Calculated properties

PtHg3Se3Te [P4/mmm, #123] / PBE (remark: doubtful: it includes the strain energy of another functional's geometry) / enthalpy of formation: 0.05 eV atom⁻¹
PbZnTe2 [R-3m, #166] / PBEsol / enthalpy of formation: -0.24 eV atom⁻¹